{"compound": "TiMo (010)", "space_group": "Cmmm", "system": "d_slab = 16.4 Å", "method": "PBE", "electron work function [eV]": 4.58}
{"compound": "CdMnTe2", "space_group": "P3m1", "method": "r2SCAN", "remark": "not the ground state; doubtful: it includes the strain energy of another functional's geometry", "ΔHf [eV atom⁻¹]": -0.56}
{"compound": "zirconium monosulfide (ZrS)", "space_group": "P63/mmc", "method": "PBEsol", "near-Fermi-level density of states (DOS, window half-width ≈ 0.2 eV) [states/eV per atom]": 0.391, "mean magnitude of the group velocity on the Fermi surface [10⁵ m/s]": 3.831}
{"compound": "RuVO4 (100)", "space_group": "Cmmm", "system": "d_slab = 9.8 Å", "method": "PBEsol", "average nearest-neighbor distance ⟨dNN⟩ [Å]": 1.878, "z_max − z_min of the slab's atomic positions [Å]": 8.924, "shortest interatomic distance [Å]": 1.773}